Compound	Space group	Case	Method	⟨d(Si–O)⟩ over 2 O neighbors of the defect Si [angstrom]
baddeleyite-type HfO2	-	defect pair of a Nb atom occupying a Hf lattice site and a Si atom occupying a Hf lattice site (NbHf–SiHf), q = -1, point group C1	HSE06 at r²SCAN's lattice	1.711
α-Al2O3	R-3c	Ca on Al's site next to Si on Al's site, charge -2, C1 symmetry	PBEsol at r²SCAN's lattice	1.698